GGA-PBE gives Mg2SSe in P-4m2 a V/N of 24.9 Å3/atom.
GGA-PBEsol gives CuCo5S8 in F-43m ((111)-plane biaxial strain: +1%) a V/N of 14.2 Å3/atom.
MACE-MPA-0 (machine-learned potential) gives BaRu2As2 in I4/mmm (under an applied pressure of 20 GPa) a V/N of 18.2 Å3/atom.
MACE-MPA-0 (machine-learned potential) gives SnGe2SiO8 in P3 a V/N of 19.0 Å3/atom.